Computed values

Calculations on a surface W atom (bonded to 10 W, and to 2 N of the adsorbate; level with the adsorbate-free surface's top heavy atom; one of 2 alike) beside reacted N2O (split into N2 (on W) and O (on W)) on clean W(110) surface (coverage 0.88 × 10¹⁴ cm⁻²) with r2SCAN ΔSCF on r2SCAN+rVV10 geometries (remark: its lab check passed, but had no case like this; other products may be lower) yield a W 4f7/2 binding energy (referenced to the Fermi level, calibrated to one measured line) of 31.46 eV, a ΔEB(W 4f7/2) relative to the substrate line of 0.07 eV, an initial-state contribution to the W 4f7/2 core-level shift relative to the substrate peak of 0.26 eV and a W 4f7/2 XPS shift due to final-state effects, measured from the substrate's own peak of -0.19 eV.